DFT results

formula & symmetry & case & functional & remark & result \\
\hline
NiGeO$_{3}$ & R$\bar{3}$, #148 & - & HSE06 & - & theoretical band gap 4.85 eV \\
Ba$_{3}$TiO$_{5}$ & I4/mcm, #140 & (301) face & r2SCAN & may be polar & surface energy 0.78 J/m² \\